* a-SiO₂ with a surface OH coverage of 4.1 per nm², reaction [C6H14Si]H* + RuO4 → [C6H14Si]ORuO2(OH)* at a full inhibitor layer of butyl(dimethylamino)dimethylsilane (bound by SiMe2(nBu)(NMe2) + H* → SiC6H15* + C2H7N; 2.1 per nm²), less one molecule per cell,, slab cell with a surface area of 1.45 nm²: r2SCAN+rVV10 (remark: one patch of a glass that a learned potential made; the slab has a lower form) dTS(H–O), reacting atoms 1.18 Å, dTS(C–O), reacting atoms 2.50 Å, dTS(C–H), reacting atoms 1.38 Å
* pristine (100) surface of TiN, reaction [C6H3N3]H* + RuO4 → [C6H3N3]ORuO2(OH)* at a full inhibitor layer of benzotriazole (bound by benzotriazole → C6H4N3* + ½ H2; 5.0 per nm²), less one molecule per cell,, slab cell with a surface area of 1.78 nm²: r2SCAN+rVV10 dTS(H–O), reacting atoms 1.59 Å, dTS(C–O), reacting atoms 1.78 Å, dTS(C–H), reacting atoms 1.15 Å
* non-crystalline Si₃N₄ with 4.3 surface NH₂ and 4.3 surface NH per square nanometer, reaction [CH2O3S]H* + RuO4 → [CH2O3S]ORuO2(OH)* at a full inhibitor layer of methanesulfonic acid (bound by MeSO3H + NH2* → CH3SO3* + NH3; 3.4 per nm²), slab cell with a surface area of 1.16 nm²: r2SCAN+rVV10 (remark: an unconfirmed saddle; one patch of a glass that a learned potential made; the slab has a lower form) dTS(H–O), reacting atoms 1.11 Å, dTS(C–O), reacting atoms 2.13 Å, dTS(C–H), reacting atoms 1.50 Å